monoclinic ZrO2 [P21/c], vacancy of O, charge +1, spin 1/2, on the O site with 3 Zr at a mean 2.09 Å, about C1 symmetry, nucleus: O with 4 Zr at 2.10 to 2.28 Å, 4.98 Å from the atom with the most spin; hybrid DFT (HSE06) (remark: the sign means little, as η is near 1); ¹⁷O NQCC -0.68 MHz; electric field gradient asymmetry parameter 0.93
AlMeCl2 adsorbed on bare Mo(110), coverage 0.89 per nm², intact; r2SCAN+rVV10 (remark: this method missed its lab check; counts from the monomer, though the vapour can be largely dimers; at best metastable, as a reacted form is lower in r2SCAN+rVV10); E_ads (negative for stable adsorption) -2.65 eV
gas-phase DI process e⁻ + SiCl2(C2H4) → 2e⁻ + SiCl2⁺ + C2H4; B2GP-PLYP-D3(BJ)//ωB97X-D3(BJ) (remark: not checked against measurements); thermochemical onset at 0 K 10.44 eV
alpha-quartz silica [P3221], O self-interstitial complexed with an As dopant on a Si site, charge -1, C1 symmetry, atom: the defect's O, with 1 Si and 1 As as neighbours; RPBE at r2SCAN's lattice; Einstein frequency along the stiffest axis (all other atoms fixed, 72-site supercell, single k-point) 682 1/cm
(O2)_i in a-InZnO (In:Zn = 2:1), averaged over sites lining the voids; DD-PBE0 (remark: a learned potential made the glass; not checked against measurements, and a related check on crystals missed); (-2/0) CTL below the CBM 0.74 eV; (-1/0) CTL below the CBM 0.92 eV; (-2/-1) CTL below the CBM 0.55 eV
step TaHI4* + H* → TaI4* + H2* on Al3Ta(110) with Al termination; harmonic transition-state theory on rev-vdW-DF2 (remark: this method missed its lab check on barriers); 200 °C forward rate constant per site at unit coverages, log10(k/s⁻¹) 1.5; 300 °C forward rate constant per site at unit coverages, log10(k/s⁻¹) 3.6; 400 °C forward rate constant per site at unit coverages, log10(k/s⁻¹) 5.0; log10 of the site-normalized backward rate constant in s⁻¹ at unit coverages, 300 °C 0.4
oxygen interstitial in melt-quenched amorphous InGaZnO4 (270 K/ps), site whose relaxed geometry at charge 0 is a peroxide anion, cation neighbors Zn at 1.91 and 1.98 Å for one O, Ga at 1.91 Å and Zn at 2.16 Å for its partner; hybrid DFT (HSE06) (remark: a learned potential made the glass; not checked against measurements, and a related check on crystals missed; the RPA puts such levels lower in energy; one site in one model); (-2/0) CTL below the CBM 1.04 eV
tetragonal (P42/nmc) ZrO2 with Y on 12.5% of the cation sites and compensating vacancies on 3.12% of the O sites, with the dopants filling adjacent cation planes in turn, normal to the polar phase's a axis, variable-cell relaxation to zero stress, Zr28Y4O62 supercell; DFT (LDA) (remark: the same calculation in r2SCAN+rVV10 missed its lab check; the polar phase is strongly distorted); energy relative to the polar orthorhombic Pca2_1 phase -51.5 meV per formula unit
amorphous Si3N4 film surface with NH2 and NH site densities of 4.3 and 4.3 nm⁻², respectively, reaction N-H* + MoOF4 → N-MoOF3* + HF, 1.16 nm² of surface per supercell; optB88-vdW//r2SCAN+rVV10 (remark: r2SCAN+rVV10 missed its lab check on barriers; its edge-sharing tetrahedra may be unusually reactive; one patch of a glass that a learned potential made; the slab has a lower form); transition-state energy relative to the separated reactants -0.74 eV
RuAl (ruthenium aluminide) [Pm-3m], freestanding 1.9-nm-thick (110)-oriented thin film, 9-atomic-layer-thick film; PBEsol on rescaled r2SCAN geometries (remark: not checked against measurements); formation energy per atom relative to the parent bulk crystal at 0 K 0.221 eV per atom; energy relative to bulk, normalised to the nominal surface area (T = 0 K) 2.55 J/m2
Ru (ruthenium) [P63/mmc], indium as a solute on the (0001) face, In substituting for a mid-terrace surface Ru atom, one per 8.1 Å of step, close-packed A step (square microfacet), unreconstructed vicinal (01-19) surface, alternating A and B steps, mean terrace width 10.5 Å; DFT-PBEsol; height relative to the unrelaxed terrace 0.45 Å; shortest In-Ru interatomic distance 2.81 Å
Si (silicon), lattice vacancy complexed with a lattice vacancy, charge -1, spin 1/2, about Cs symmetry, nucleus: Si with 3 Si at 2.34 to 2.35 Å, 5.89 Å from the atom with the most spin; PBEsol on HSE06 geometries (remark: the ground state is unsure; may not be the lowest state of this charge; another electronic state than HSE06's; may be spin-contaminated; not the lowest state that a search found); N↑ − N↓ in the atom's Voronoi cell -0.010 electrons
H-covered Ge(001) 2×1 with one Sn atom bonded to the first atom as its dimer partner, reaction H* + H* → H2(g) (recombinative desorption) at neighbouring atoms of two dimers in one row (Ge-H and Ge-H), slab model with a 2.56 nm² lateral cell; transition-state theory on HSE06-D3(BJ)//r2SCAN+rVV10 (remark: r2SCAN+rVV10 missed its lab check on barriers); log10 of the rate constant in s⁻¹ at 300 °C -1.6; log10 of the rate constant in s⁻¹ at 400 °C 0.6; log10 of the rate constant in s⁻¹ at 500 °C 2.3
gas-phase negative-ion formation process TaO + e⁻ → O + Ta⁻; B2GP-PLYP-D3(BJ)//ωB97X-D3(BJ) (remark: not checked against measurements; includes a large, rough spin-orbit shift; an atom's spin-orbit lowering may be too small); thermochemical onset at 0 K 8.26 eV
acid hydrolysis of the Si–O bond in the SiO2 cluster model Si(OSiH3)F2-OSiH3 by aqueous H3O⁺, 1 M etchant, 3 more waters treated explicitly, associative channel; ωB97M-V/C-PCM//B3LYP-D4 (remark: this method missed its lab check; probably too high, as the hydronium must stay beside the bond); ΔGRC relative to isolated reactants (T = 25 °C) 48.8 kJ mol⁻¹; ΔG_TS1 relative to the sum of the isolated reactants (Si–O bond making, T = 25 °C) 82.7 kJ mol⁻¹; free energy of intermediate 1 (adduct) at 25 °C with respect to the separated reactants 84.8 kJ mol⁻¹; ΔG of TS2 vs. separated reactants (H transfer, 25 °C) 89.7 kJ mol⁻¹; Gibbs energy ΔG of the 2nd intermediate (addition complex) relative to the infinitely separated reactants at 25 °C 85.0 kJ mol⁻¹; Gibbs free energy of the third intermediate (adduct) relative to the separated reactants at 25 °C 84.4 kJ mol⁻¹
adsorbate-free monoclinic HfO2(-111) surface, ordered monolayer of the sulfonic acid C12H26O3S (R-SO3H → RSO3* + H*, R = dodecyl, H* on a surface anion); optB88-vdW on rev-vdW-DF2 geometries (remark: this kind of calculation missed its lab check); surface coverage giving the lowest energy per molecule, out of 2.29 and 4.58 2.29 molecules/nm²
Co_3 on one layer of hexagonal BN (h-BN), minimum-energy configuration found, non-reacted with the surface; rev-vdW-DF2 (remark: the same calculation in r2SCAN+rVV10 missed its lab check); binding energy per atom relative to isolated adatoms (positive = bound) 1.57 eV; adatom detachment energy (one atom, final state an isolated adatom) 2.19 eV; E/atom above the bulk metal 3.04 eV; binding energy per atom relative to free atoms (positive = bound) 2.13 eV
aqueous cleavage of the Si-O bond of Si(OH)2-O in the ring Si(OH)2O(SiH2O) (a cluster model of strained SiO2) by HF with H3O⁺, explicit solvation by 3 extra waters, 1 molar etchant in preassociated form, associative channel; DLPNO-CCSD(T)/CBS//B3LYP-D4 plus ωB97M-V/SMD solvation (remark: this method missed its lab check); Gibbs free energy barrier at 25 °C (largest rise from the reactants or any preceding minimum) 42.4 kJ mol⁻¹; log10 of the per-bond transition state theory rate in s⁻¹ at 25 °C with 1 M preformed etchant complex 5.4
a shorted capacitor of wurtzite ZnO (0001) between O-ended RuO2(101) electrodes, 8 cation planes thick, rutile RuO2 strained to fit the film, abrupt single-domain model; PBEsol on r2SCAN+rVV10 geometries (remark: the same calculation in HSE06 missed its lab check; carriers spilled into the film in r2SCAN+rVV10, so barriers and fields reflect a pinned band edge, not the interface); electron Schottky barrier height with polarization pointing away from the interface 0.47 eV; n-type SBH (polarization into the interface) -0.59 eV; Schottky barrier for holes ΦBp (P away from the contact) 0.24 eV; p-type SBH (polarization into the interface) 1.31 eV
silylation channel of the gas-phase WCl5 + Si2H6 reaction leading to W(SiH3)Cl4 + SiH3Cl; ωB97X-D3(BJ); d(W–Si) of the new bond in the first product 2.54 Å; Mayer bond order (MBO) of the newly formed W–Si bond in the first product 0.95; q_W (Hirshfeld, product 1) 0.41 e; length of the newly formed Si–Cl bond in the second product 2.05 Å; Mayer bond order of the new Si-Cl bond in the second product 1.13; Hirshfeld (stockholder) charge on the second product's Si atom 0.34 e
GeSi3 [P-4m2], Ir on Ge's site, an ordered alloy, with the pure elements as reservoirs; hybrid DFT (HSE06) (remark: a hybrid suits this metal reservoir poorly; not checked against measurements); defect formation energy E^f for a mid-gap Fermi level 0.48 eV; ground-state defect charge for EF − EV = Eg/2 0.00 e; defect formation energy at the valence band maximum (q = +1) 0.04 eV; defect formation energy at the valence band maximum (q = 0) 0.48 eV; defect formation energy at the valence band maximum (q = -1) 1.24 eV
As on Ga's site near the interface of Al2O3 on As-terminated In0.5Ga0.5As(001), 2.2 Å into the In0.5Ga0.5As from interface 2, the lower As-terminated (001) face of In0.5Ga0.5As against Al2O3, at a site bonded to 4 As, Fermi level at the VBM of In0.5Ga0.5As, against grey As and α-Ga; hybrid DFT (HSE06) (remark: one site in one model; a hybrid's energy for a metal is a doubtful reference; not checked against measurements); formation energy for a defect charge of +1 1.12 eV; formation energy for a defect charge of 0 1.41 eV
bare Cu(111), reaction Ru(EtCp)2 → C14H17Ru* + H* (by C-H scission; Ru(EtCp)2 = bis(ethylcyclopentadienyl)ruthenium) at a full inhibitor layer of 1,3-dimethylimidazol-2-ylidene (bound by IMe → C5H7N2* + ½ H2; 3.4 per nm²), less one molecule per cell,, 1.48 nm² cell, gas at 10 Pa; transition-state theory on r2SCAN+rVV10 (remark: not checked against measurements; an unconfirmed saddle; with estimated vibrations); Arrhenius activation energy at 250 °C, relative to the adsorbed state 1.48 eV; log10(ν / s⁻¹) of the reaction out of the adsorbed state at 250 °C 13.9; log10 of the rate constant from the adsorbed state in s⁻¹ at 250 °C -0.3; base-10 logarithm of the reverse rate coefficient in s⁻¹ at 250 °C 5.4; log10 of the reactive sticking probability at 250 °C -11.2
SiH3SiH on the Ru/Si-terminated CsCl-type RuSi(110) surface; rev-vdW-DF2 (remark: a bond is so stretched that an adsorbate may be little more than its pieces); smallest bond length between Si of the adsorbate and Ru of the surface 2.33 Å; shortest bond from adsorbate Si to surface Si 2.42 Å; smallest bond length between H of the adsorbate and Ru of the surface 1.73 Å; length of the longest Si-H bond within the adsorbed species 1.73 Å